GGA-PBE gives Cu$_3$Sn [P$\bar{6}$m2] (lattice parameters set to Au$_3$Sn values) a calculated band gap of 0.00 eV. Experimentally, unstrained Cu3Sn (phase not stated) has a band gap of 0 eV (a metal, no gap).
r²SCAN gives Hf$_2$Zr$_3$O$_{10}$ [I4/mmm] ((001)-plane biaxial strain: +2.25%) a hole mass (harmonic mean over directions) of 0.711 m_e.
vdW-DF predicts that BaNiF4 [Cmc21] has a net moment of 0.33 μB per atom.
GGA-PBE predicts that Ga$_3$AlN$_4$ [Cmmm] (remark: doubtful) has a hole mass (harmonic mean over directions) of 0.704 m_e.